| compound | case | theory | remark | result |
|---|---|---|---|---|
| atomic N adlayer on W(110) | slab area 1.14 × 10⁻¹⁴ cm² per cell | RPBE//rev-vdW-DF2 | the surface itself rearranges | mean energy of formation per adsorbate from N<sub>2</sub>(g) at 14.9 per nm² -0.72 eV; mean energy of formation per adsorbate from N<sub>2</sub>(g) at 15.8 per nm² -0.60 eV |
| breakdown of Ir(CH<sub>2</sub>CHCH<sub>2</sub>)<sub>2</sub>(CH<sub>2</sub>CHCH) already adsorbed on iridium (211) into Ir(CH<sub>2</sub>CHCH<sub>2</sub>)<sub>2</sub>* and CH<sub>2</sub>CHCH* | - | rev-vdW-DF2 | this method missed its lab check | forward activation barrier from the adsorbed reactant 0.20 eV |